Bi2F4S (R-3m), (11-26)-oriented surface by r2SCAN+rVV10 => surface energy σ 0.7 J m-2
BeGa2O4 (R-3), (13-41) surface by r2SCAN meta-GGA => surface energy σ 1.5 J m-2
CdGeRb2Te6Zn2 (P2_12_12_1), (1 1 1)-oriented surface by r2SCAN meta-GGA (remark: perhaps lowered by a distortion) => surface energy σ 0.2 J m-2
cesium praseodymium copper telluride (CsPrCuTe3) (Cmcm), (1 3 2)-oriented surface by r2SCAN+rVV10 => surface energy σ 0.4 J m-2